Simulation summary

formula	case	method	remark	Voronoi spin population of the atom [electrons]
diamond cubic silicon	substitutional B impurity complexed with a substitutional S impurity (BSi–SSi), charge 0, spin 1/2, about C3v symmetry, nucleus: Si with 4 Si at 2.35 to 2.36 Å, 5.58 Å from the atom with the most spin, mean of 3 alike	PBEsol on HSE06 geometries	probably depends on the cell's size	0.010